First-principles data

- Si(001) with an overlayer of Si4O5N2, O atom (bonded to 2 Si at 1.61 to 1.65 Å with an angle of 140°; 3.2 Å from the defect's centre; 0.5 Å into the amorphous Si4O5N2 from the interface) at interstitial H (charge -1; 0.7 Å into the Si from the interface) in a stack: PBEsol ΔSCF on HSE06 geometries (remark: atoms' shifts narrowly missed their lab check; one small model of the interface) ΔBE (O 1s, same atom, with defect minus without) -0.36 eV, initial-state contribution to the O 1s core-level shift relative to the same atom without the defect -0.33 eV, final-state (screening) contribution to the O 1s binding energy shift relative to the same atom in the defect-free structure -0.03 eV